Ga4TeSe3 in P3m1, neutral Se vacancy (site 3 of 3), 32-atom cell, from the pure elements by optB86b-vdW (remark: doubtful: it includes the strain energy of another functional's geometry) => formation energy 2.9 eV
InAl₂As₂P in #156, neutral In-on-P antisite, 54 atoms per supercell, pure elements as reference by r2SCAN (remark: doubtful) => formation energy 3.3 eV